{"formula": "IrPdCuGa", "sg": "F-43m", "case": "at 5 GPa", "xc": "DFT (LDA)", "density of states within about 0.2 eV of the Fermi level [states/eV per atom]": 0.331, "mean Fermi velocity [10⁵ m/s]": 5.888}
{"formula": "ordered AlAs0.4Sb0.6", "sg": "I-4m2", "xc": "DFT-r2SCAN", "mean electron mass [electron masses]": 0.39}
{"formula": "ordered Ga0.875Al0.125S", "sg": "P3m1", "case": "+1% uniaxial strain along [11-20], other dimensions held", "xc": "HSE06+D3(BJ)", "theoretical band gap [eV]": 1.94}
{"formula": "Ga2Al2In3P7", "sg": "Imm2", "xc": "AM05", "remark": "doubtful: it includes the strain energy of another functional's geometry", "energy of formation [eV per atom]": -0.35}
{"formula": "ordered LaSn1.5Si0.5Sb", "sg": "Fmmm", "xc": "DFT-r2SCAN", "remark": "doubtful: the cell and its end members may not have kept one structure", "energy of mixing from LaSn2Sb and LaSi2Sb in the P4/mmm structure [meV/atom]": 21.88}
{"formula": "Sn3SeS5", "sg": "P3m1", "xc": "r2SCAN+D3(BJ)", "lowest optical phonon at the zone centre (negative if imaginary) [cm⁻¹]": 21.34}
{"formula": "Ti6CN5", "sg": "R32", "xc": "DFT-PBEsol", "bulk modulus [GPa]": 267}
{"formula": "Ti4N2PSe", "sg": "P-6m2", "xc": "PBEsol+DMFT", "largest lasting moment of a d shell in the paramagnet [μB]": 0.111, "largest instantaneous moment of a d shell [μB]": 1.548, "mass enhancement of the quasiparticles": 1.190}
{"formula": "ZrNbSe2Te2", "sg": "P2/m", "xc": "rVV10", "lowest optical phonon at the zone centre (negative if imaginary) [cm⁻¹]": 84.87}
{"formula": "TiFe2Co2Au", "sg": "Imm2", "xc": "PBEsol+DMFT", "largest lasting moment of a d shell in the paramagnet [μB]": 1.836, "largest instantaneous moment of a d shell [μB]": 2.362}
{"formula": "InGa5Te3Se3", "sg": "Cm", "case": "-1% uniaxial strain along [010]", "xc": "HSE06+D3(BJ)", "volume [Å³ per atom]": 26.7}
{"formula": "InAl4Sb5", "sg": "I-4m2", "case": "-1.6% biaxial strain in the (001) plane", "xc": "DFT-HSE06", "theoretical band gap [eV]": 1.57}
{"formula": "ordered CaLaAgSe0.5S2.5", "sg": "Cm", "xc": "DFT-PBEsol", "shear modulus (Hill average) [GPa]": 24.41, "Young's modulus (Hill average) [GPa]": 63.58, "Poisson's ratio (Hill average)": 0.303, "longitudinal speed of sound in a polycrystal [km/s]": 4.247, "transverse speed of sound in a polycrystal [km/s]": 2.259}
{"formula": "LuBrI2", "sg": "P21/m", "case": "-1.5% biaxial strain in the (010) plane", "xc": "rVV10", "energy relative to the unstrained cell [meV/atom]": 1.397, "mean in-plane stress, positive in tension [GPa]": -0.470}
{"formula": "ordered PbZnSe0.5S0.5Te", "sg": "Pm", "xc": "DFT-PBEsol", "mean electron mass [electron masses]": 0.17}
{"formula": "CsK2RbAu2P2", "sg": "Pm", "case": "+1% biaxial strain in the (001) plane", "xc": "DFT (LDA)", "theoretical band gap [eV]": 0.83}